Computed values

With rev-vdW-DF2, we obtain for CH3NCH on Al-terminated Ni2Al3(10-11) a net Bader charge on the adsorbate of -2.24 e, a work function change on adsorption (one adsorbate per 1.21 nm²) of -0.25 eV and a highest harmonic wavenumber of the adsorbate of 2981 cm-1. Calculations on the band of the C-H stretch of CH3 bonded to C (the higher in wavenumber of 2 such; one mode per cell) at the reacting site after the step AlMe2(OiPr) → AlMe(OiPr)* + Me* on bare ruthenium (0001) substrate (A_cell = 1.0 nm²) with PBEsol (remark: the product may have lower forms) yield a mean length of the stretching bonds of 1.104 Å. Calculations on Ir(CH3NC(CH3)NCH2)(CO)2 adsorbed on Ir(111) precovered with 6.2 CN per nm² (lateral cell area: 1.61 nm²) with optB88-vdW//rev-vdW-DF2 (remark: the same calculation in rev-vdW-DF2 missed its lab check on clean surfaces; the layer rearranges into a higher form than its reference, and a lower one may exist; the search may have missed a lower arrangement of the layer) yield a formation energy (against Ir(s), CH4(g), NH3(g), H2O(g) and H2(g)) of 5.85 eV. With binary-encounter-Bethe (BEB) theory on G0W0 levels//ωB97X-D3(BJ), we obtain for gaseous ZnMe(StBu) (name: (tert-butanethiolato)(methyl)zinc) (remark: not checked against measurements) an electron-impact ionization rate coefficient (Maxwellian electrons, kT = 2 eV) of 7.4e-16 m³/s, an electron-impact ionization rate coefficient (Maxwellian electrons, kT = 3 eV) of 5.3e-15 m³/s, an electron-impact ionization rate coefficient (Maxwellian electrons, kT = 5 eV) of 3.2e-14 m³/s and an electron-impact ionization rate coefficient (Maxwellian electrons, kT = 10 eV) of 1.6e-13 m³/s. With RPBE, we obtain for monoclinic cobalt monogermanide (remark: not checked against measurements) a product ρλ of resistivity and mean free path (constant mean free path, xx, along a) of 32.8 ×10⁻¹⁶ Ω m², a product ρλ of resistivity and mean free path (constant mean free path, yy, along b) of 6.29 ×10⁻¹⁶ Ω m², a product ρλ of resistivity and mean free path (constant mean free path, zz) of 19.2 ×10⁻¹⁶ Ω m², a product ρλ of resistivity and mean free path (constant mean free path, xz) of 1.21 ×10⁻¹⁶ Ω m² and a product ρλ of resistivity and mean free path (constant mean free path, averaged over directions) of 12.4 ×10⁻¹⁶ Ω m². With PBEsol ΔSCF on r²SCAN+rVV10 geometries, we obtain for an O atom (in CH3AlClO3; bonded to O and C; accepting an H bond from O) of the adsorbed product of the step O-AlMeCl* + O3 → O-AlCl(CH2-OOOH)* (earlier: AlMe2Cl monomer binds at O-H and loses Me as CH4) on hydroxylated α-Al2O3(0001), with 15.3 bridging OH per nm² (coverage 0.73 per nm²) (remark: not checked against measurements; the product may have lower forms) a core-level O 1s binding-energy shift (relative to O bonded to O in gaseous O3) of -4.10 eV. Calculations on an N atom (bonded to 2 C and Si, and to Si of the surface; N-C 1.49 to 1.51 Å, N-Si 2.13 Å, N-surface Si 1.81 Å) of intact adsorbed SiH2(NEt2)2 on bare (0001) face of beta-Si3N4 (at a coverage of 0.67/nm²) with PBEsol ΔSCF on r²SCAN+rVV10 geometries (remark: its lab check passed, but had no case like this; the surface is metastable, as it has a lower form; partly dissociated, with a bond stretched by over 18%; at best metastable, as a reacted form is lower) yield a core-level N 1s binding energy (from the vacuum level of the adsorbate-free surface, calibrated to one measured line) of 404.82 eV and a core-level N 1s binding-energy shift (relative to the substrate's own line) of 2.00 eV. With r2SCAN, we obtain for an O atom (bonded to 2 In and 1 Ga; 3.35 Å from the defect) at an O vacancy holding one H (charge +1; as H on metal; the missing O was bonded to 4 In; nearest metals In at 2.2 Å, In at 2.2 Å, In at 2.4 Å, In at 2.6 Å and In at 3.6 Å) in indium gallium oxide (amorphous, 2 In per 1 Ga) (remark: such values missed their lab check; a learned potential made the glass) a quadrupole coupling C_Q of ¹⁷O of 5.59 MHz and a field-gradient asymmetry η of 0.49. With PBEsol on HSE06 geometries, we obtain for W(In)-Zn(Ga) in IGZO (space group P2/m) (Ga and Zn ordered in rows, charge +1, spin 1/2, on the In site with 6 O at a mean 2.19 Å, about C1 symmetry, nucleus: O with 1 W at 1.99 Å, 1 Zn at 2.07 Å and 2 In at 2.23 Å, 1.99 Å from the atom with the most spin) an isotropic ¹⁷O hyperfine coupling a of -6.29 MHz, an axial ¹⁷O hyperfine coupling b (A∥ = a + 2b) of -4.75 MHz, a quadrupole coupling eQVzz/h of ¹⁷O of 0.78 MHz and a net spin on the atom (in its Voronoi cell) of 0.044 electrons. Calculations on a C atom (in C9H24HfN3; bonded to 3 H and N; one of 3 alike) of the adsorbed product of the step O-H* + Hf(NEtMe)4 → O-Hf(NEtMe)3* + HNEtMe on hydroxylated monoclinic ZrO2(-111) slab carrying 2.3 terminal OH groups, 2.3 bridging OH groups and 2.3 H2O molecules per square nanometer of surface (at a coverage of 0.75/nm²) with r²SCAN+rVV10 (remark: the product may have lower forms) yield a shortest bond length C-H of 1.09 Å, a longest bond length C-H of 1.10 Å, a bond length C-N of 1.45 Å and a height above the adsorbate-free surface's top heavy atom of 2.8 Å. With r²SCAN on r²SCAN+rVV10 geometries, we obtain for a C atom (in a molecule with no bond to the surface; bonded to 2 C and Si) of intact adsorbed SiPh(OMe)3 on α-cristobalite SiO2(101) with 2.4 OSiMe3 and 2.4 OH per nm² (coverage 0.61 per nm²) (remark: one of several forms of this termination) a Bader charge of C (ground state) of -0.62 e, a Bader charge of C (with the core hole, counting its charge) of -1.50 e and an adsorbate's gain of Bader electrons with the core hole (which overstates the charge transfer) of 0.05. With ωB97M-V/SMD//B3LYP-D4, we obtain for the first transition state in the aqueous cleavage of the Si-Br bond of Si(SiH3)3-Br (a cluster model of silicon after a halogen's etch) by acid hydrolysis with H3O⁺ (6 further explicit waters, etchant at 1 mol/L, associative path; at this point: Si-O forms and 2 H transfers) a Si-Br Wiberg bond order (bond to the leaving group) of 0.81, an intrinsic atomic orbital charge on the central Si of 0.15 e, an intrinsic atomic orbital charge on the leaving Br of -0.35 e and a Si-O Wiberg bond order (forming bond) of 0.04. With PW6B95-D3(BJ)//ωB97X-D3(BJ), we obtain for the initial complex formed between Ti(CH3)Cl3 and HCOOH in the gas phase before protolytic cleavage to Ti(HCOO)(CH3)Cl2 and HCl (spin-zero state) (remark: not checked against measurements) an enthalpy at 298 K relative to the separated reactants of -39.0 kJ/mol. Calculations on P bound to the Al vacancy in platinum dialuminide (space group Fm-3m) (phosphorus with 4 Pt and 6 Al in its coordination shell) with RPBE on rescaled r²SCAN geometries (remark: not checked against measurements; the lowest interstitial has a host atom off its site, which may take a high barrier to reach; in the undisturbed crystal it would dissolve less, bind to vacancies much more strongly and perhaps move faster) yield a binding energy of interstitial P to the vacancy (positive if they attract, without zero-point energy) of 1.38 eV and a binding energy of interstitial P to the vacancy (positive if they attract, with zero-point energy from r2SCAN) of 1.37 eV. Calculations on an ordered monolayer of the phosphonic acid C18H39O3P (R-PO(OH)2 → RPO3H* + ½ H2, R = octadecyl) on bare WC(0001), ending in W (3.9 molecules per nm², 2 per cell) with rev-vdW-DF2 (remark: this kind of calculation missed its lab check; such tilts were far too large) yield a mean tilt of the tails from the surface normal of 47.5 degrees. Calculations on an O atom (bonded to 4 Zn at 1.86 to 2.08 Å) in gallium zinc oxide (amorphous, 1 Ga per 5 Zn) (defect-free quenched configuration #4) with r²SCAN with semicore states (remark: such values missed their lab check; a learned potential made the glass) yield a quadrupole coupling C_Q of ¹⁷O of 2.78 MHz. Calculations on Ti(Hf)-Zr(Hf) in hafnium oxide (space group Pca21) (charge -2, spin 1, about C1 symmetry, nucleus: Zr with 7 O at 2.03 to 2.35 Å, part of the defect, 3.67 Å from the atom with the most spin) with DD-PBE0 on HSE06 geometries (remark: not checked against measurements; the electron may be partly the host's own) yield a quadrupole coupling eQVzz/h of ⁹¹Zr of 18.4 MHz. Calculations on the reaction Al(dmap)* → Al* + dmap* on Al/Cu-terminated η2-CuAl(001) (axes b < c < a) (dmap: 1-dimethylamino-2-propoxide) with RPBE//rev-vdW-DF2 (remark: this method puts whole depositions too far uphill) yield a reaction energy (each species adsorbed separately) of 0.45 eV. With RPBE//r²SCAN+rVV10, we obtain for the reaction Hf* + 4 F* + 3 Zn(C2H5)2(g) → Hf vacancy + HfF(C2H5)3(g) + 3 ZnF(C2H5)(g) at a top Hf atom (originally bonded to 6 F) on amorphous HfOF2 (1.39 nm² cell) (remark: r2SCAN+rVV10 missed its lab check on which materials etch; one site of one small amorphous model) an overall reaction energy per atom removed of 4.39 eV. With r²SCAN+rVV10, we obtain for Sr-doped polar orthorhombic Hf0.5Zr0.5O2 (Pca2₁) with Sr on 6.25% of cation sites and charge-compensating vacancies on 3.12% of O sites ((111) film, -2% biaxial strain, Hf15Zr15Sr2O62 SQS cell, homogeneous polarization switching via Pbcm with O crossing the cation planes) (remark: this method missed its lab check; real films switch at far lower fields) an intrinsic coercive field from the path's steepest slope (forward) of 15.3 MV/cm and an intrinsic coercive field from the path's steepest slope (backward) of 17.8 MV/cm. With DD-RSH-CAM, we obtain for an Ag(Zn) center in MgSe2Zn (space group P-4m2) (ordered phase of the alloy) (remark: less sure for a partly filled d or f shell; a charge may not be stable; a lower state may be missing; this method missed its lab check) a transition level above valence band (+2/+1) of 0.13 eV and a transition level below conduction band (+2/+1) of 3.62 eV. With ωB97M-V//r²SCAN+rVV10, we obtain for the reaction La* + 3 Cl* + 2 C2H6(g) → La vacancy + LaCl(C2H5)2(g) + 2 HCl(g) at a top La atom (originally bonded to 8 Cl) on LaCl3 (10-10) surface (A = 1.96 nm² per surface cell) (remark: r2SCAN+rVV10 missed its lab check on which materials etch) an overall reaction energy per atom removed of 10.79 eV. With ωB97X-D3(BJ), we obtain for the gas-phase protolysis Cu(iPr-amd) + (CH3)3CNH2 → Cu((CH3)3CNH) + HiPr-amd (HiPr-amd: N,N'-diisopropylacetamidine, iPr-amd: N,N'-diisopropylacetamidinate) an activation entropy at 298 K and 1 bar (from separated reactants, singlet path) of -196.2 J/(mol K) and a zero-point contribution to the activation enthalpy (from separated reactants, singlet path) of -4.7 kJ/mol. With LAK on r²SCAN geometries, we obtain for an O atom (bonded to 4 In; 2.90 Å from the defect) at an O vacancy holding one H (charge +1; as H on metal; the missing O was bonded to 3 In and 1 Zn; nearest metals In at 1.9 Å, In at 2.3 Å, In at 2.3 Å, Zn at 2.7 Å and In at 3.3 Å) in indium zinc oxide (amorphous, 2 In per 1 Zn) (remark: such values missed their lab check; a learned potential made the glass) a quadrupole coupling C_Q of ¹⁷O of 3.07 MHz. With CCSD(T)//ωB97X-D3(BJ), we obtain for the gas-phase dissociative ionization e⁻ + AsMe2(NHtBu) → AsMe2 + NHtBu⁺ (rearranged) + 2 e⁻ (remark: not checked against measurements) a thermochemical threshold energy at 0 K of 7.81 eV. With ωB97M-V//r²SCAN+rVV10, we obtain for the ligand transfer F* + SiCl2(CH3)2 → Cl* + SiFCl(CH3)2, which hands Cl to a top Pb atom (originally bonded to 7 F) on β-PbF2(111) (1.35 nm² cell) (remark: r2SCAN+rVV10 missed its lab check on barriers; a barrierless path may exist; a lower path may exist) an activation barrier (from the start of the path) of 0.19 eV and a transition-state energy (relative to the separated reactants) of -0.30 eV. With DD-r²SCAN, we obtain for Si(Ga)-V(Ga) in wurtzite gallium nitride (space group P63mc) (total magnetic moment 2 μB for q = 0 and 1 μB for q = -1) (remark: the spin is unsure; such barriers missed their lab check, and real ones can be far lower) a Marcus capture barrier (electron capture at charge 0) of 0.68 eV and a Marcus capture barrier (hole capture at charge -1) of 0.55 eV. Calculations on an ordered monolayer of the thiol C12H23F3S (R-SH → RS* + H*, R = 12,12,12-trifluorododecyl, H* on a surface anion) on rutile SnO2, clean (110) surface with r²SCAN+rVV10 on rev-vdW-DF2 geometries (remark: not checked against measurements; sensitive to the slab's thickness; a small difference, which magnifies errors) yield a reaction energy per added molecule (on going from 2.33 to 3.11 per nm², negative if favourable) of -2.6 eV and a reaction energy per added molecule (on going from 3.11 to 4.66 per nm², negative if favourable) of -0.8 eV. With r2SCAN, we obtain for N(C)-S(C) in 4H-silicon carbide (global-minimum configuration found for each charge state) (remark: not checked against measurements) a lowest principal value of the elastic dipole (positive if it expands the crystal) (charge +1, Fermi level at the valence band top) of 4.6 eV, a middle principal value of the elastic dipole (positive if it expands the crystal) (charge +1, Fermi level at the valence band top) of 13.1 eV and a highest principal value of the elastic dipole (positive if it expands the crystal) (charge +1, Fermi level at the valence band top) of 21.3 eV. With HISS, we obtain for Zn_Si near the a-SiO2/a-InGaZnO4 interface (a-SiO2 side, 2.3 Å from interface 1, site with 4 O nearest neighbors) (remark: one site in one model; includes a wider rearrangement of the stack; involves a charge at which the stack's own anions bond to each other; not converged with the cell's size; the same calculation in HSE06 missed its lab check) an effective correlation energy U (charge +1) of 0.52 eV, an effective correlation energy U (charge 0) of 0.93 eV and an effective correlation energy U (charge -1) of 0.69 eV. Calculations on gaseous Ru(Me-amd)2(CO)2 (10 Pa in 100 Pa of N2, Me-amd: N,N'-dimethylacetamidinate) with unimolecular rate theory on PBE0-D3(BJ) (remark: the same calculation in ωB97M-V missed its lab check on main-group rates) yield a log10 of an upper bound on the total one-step unimolecular decomposition rate in s⁻¹ (100 °C) of -7.4, a log10 of an upper bound on the total one-step unimolecular decomposition rate in s⁻¹ (200 °C) of -1.7, a log10 of an upper bound on the total one-step unimolecular decomposition rate in s⁻¹ (300 °C) of 1.6 and a log10 of an upper bound on the total one-step unimolecular decomposition rate in s⁻¹ (400 °C) of 4.0. With PBE0-D3(BJ)//ωB97X-D3(BJ), we obtain for the gas-phase dissociative ionization e⁻ + CoCp(CO)(py) → CoCp(py) + CO⁺ + 2 e⁻ (py: pyridine) (remark: not checked against measurements; the double hybrid and the other functionals disagree; a ground state's spin is unsure) a thermochemical threshold energy at 0 K of 15.20 eV.